DFT results

With r2SCAN+rVV10, we obtain for polar orthorhombic Hf0.5Zr0.5O2 (space group Pca2_1) with 3.12% of the cations replaced by Zn and 3.12% by W (fully relaxed, one Hf15Zr15ZnWO64 special quasirandom structure (SQS), single-domain, x_1 along the long axis and x_3 along P, with P referenced to fluorite) an e33 (clamped-ion) of 0.64 C/m2, a piezoelectric tensor component e33, internal-displacement contribution of -2.27 C/m2 and an elastic stiffness coefficient C33, clamped-ion contribution of 439 GPa.